At the r²SCAN level, molybdenum at a Σ3 (112)[1$\bar{1}$0] symmetrical tilt grain boundary in face-centered cubic copper (solute in place of Cu, solute density per area 3.19 nm⁻²) shows a shortest Mo-Cu distance of 2.53 Å, a Bader charge of the Mo solute of 0.56 e and an expansion normal to the boundary, relative to the clean one of 0.09 Å.